First-principles data

crystal & symmetry & case & functional & remark & result \\
\hline
Fr$_2$Tl$_3$I$_5$ & C2/m & - & r2SCAN+D3(BJ)-ATM & doubtful & hole effective mass (harmonic mean over directions) 0.876 m0 \\
BaSbSe2F & P21/c & sheet, 2 layers & EV93 & - & hole effective mass (harmonic mean over directions) 1.438 m0 \\
Li$_2$PbMnCl$_6$ & R$\bar{3}$ & - & r2SCAN & - & hole effective mass (harmonic mean over directions) 0.966 m0; polycrystalline shear modulus in the Voigt-Reuss-Hill approximation 12.99 GPa; E$_{Hill}$ 34.00 GPa; c$_{11}$ 48.51 GPa; c$_{12}$ 17.67 GPa; c$_{13}$ 20.97 GPa \\
ordered Ga$_{0.25}$Al$_{0.75}$P$_{0.5}$Sb$_{0.5}$ & Cm & - & TM & - & hole effective mass (harmonic mean over directions) 0.230 m0 \\
KTcO$_3$ & P2$_1$/m & - & PBEsol & doubtful & hole effective mass (harmonic mean over directions) 6.567 m0 \\
ordered YInSe$_{0.5}$S$_{2.5}$ & Cm & - & r2SCAN+D3(BJ) & - & hole effective mass (harmonic mean over directions) 0.846 m0; ΔH$_{mix}$ relative to YInSe$_3$ (P3m1) and YInS$_3$ (P3m1) 15.62 meV atom⁻¹ \\
Cu$_3$VS$_2$Te$_2$ & Cmm2 & - & PBEsol & - & hole effective mass (harmonic mean over directions) 0.403 m0 \\
BeZn$_2$Hg$_2$Te$_5$ & Pm & - & PBEsol & - & hole effective mass (harmonic mean over directions) 0.106 m0; 50th-percentile optical transition energy 3.623 eV; ΔH$_{mix}$ relative to BeZn$_4$Te$_5$ (R3m) and BeHg$_4$Te$_5$ (R3m) 7.484 meV atom⁻¹ \\
Rb$_2$PdF$_3$Cl & Amm2 & - & vdW-DF3-opt1 & doubtful & hole effective mass (harmonic mean over directions) 2.218 m0 \\
InGa2Te3 & Cm & sheet, 1 layer & rVV10 & - & hole effective mass (harmonic mean over directions) 0.328 m0 \\
Li$_2$AgAsSe$_2$S$_2$ & Fmm2 & - & r2SCAN & - & hole effective mass (harmonic mean over directions) 1.186 m0; polycrystalline shear modulus in the Voigt-Reuss-Hill approximation 12.63 GPa; E$_{Hill}$ 33.93 GPa; maximum zone-centre phonon frequency ω$_{max}$ of the modelled cell 412.6 cm-1; ΔH$_{mix}$ relative to Li$_2$AgAsS$_4$ (I$\bar{4}$2m) and Li$_2$AgAsSe$_4$ (I$\bar{4}$2m) 3.939 meV atom⁻¹; Voigt-Reuss-Hill Poisson ratio ν$_{VRH}$ 0.343 \\
HfPt$_2$S$_6$ & R$\bar{3}$ & two-dimensional (2D) nanosheet, 2 monolayers & r2SCAN+D3(BJ)-ATM & - & hole effective mass (harmonic mean over directions) 1.044 m0 \\